Within HSE06, La replacing Zr in monoclinic zirconia (charge 0, spin 1/2, about C1 symmetry, nucleus: Zr with 7 O at 2.04 to 2.26 Å, 3.18 Å from the atom with the most spin) (remark: a lower, rearranged state exists; the isotropic part is numerically unsure by about 3 MHz; the isotropic part lacks core polarization) is found to have an isotropic hyperfine parameter a for zirconium-91 of 4.41 MHz.